Simulation summary

crystal, space group, functional, formation energy per atom [eV atom⁻¹], lab value
AlCl3, R-3c, PET-OMat-S (machine-learned potential), -1.56, AlCl3 (C2/m): formation enthalpy -704.2 kJ/mol (298.15 K)
Pb4SrY, "I-4m2, tetragonal", r2SCAN, -0.32, -
LaPt4Zn, "P-6m2, hexagonal", r2SCAN, -0.86, -
BrCl5K2Mn, "I4mm, tetragonal", r2SCAN+rVV10, -1.75, -